Calculated properties

AM05 predicts that trigonal intermetallic SrMgAg2Ga2 (P-3m1) (remark: doubtful: it includes the strain energy of another functional's geometry) has a ΔEf of -0.33 eV/atom. PBEsol gives orthorhombic SbVO4 (Cmc2_1) a ΔEf of -1.94 eV/atom. vdW-DF3-opt2 gives Ca4Ag2CN (Amm2) (remark: doubtful: it includes the strain energy of another functional's geometry) a ΔEf of -0.31 eV/atom. PBEsol predicts that Cd2SnGePSb3 (P1) has a ΔEf of 0.02 eV/atom. r2SCAN predicts that Au4Ag4Sn (I4/mmm) has a ΔEf of -0.05 eV/atom. PBEsol predicts that Ta2CrMn3 (R-3m) has a ΔEf of -0.22 eV/atom. r2SCAN gives tetragonal intermetallic SrPtZn (P4/nmm) a ΔEf of -0.75 eV/atom. HSE06 gives orthorhombic intermetallic Ir6CoGa5 (Immm) (remark: doubtful: it includes the strain energy of another functional's geometry) a ΔEf of -0.58 eV/atom.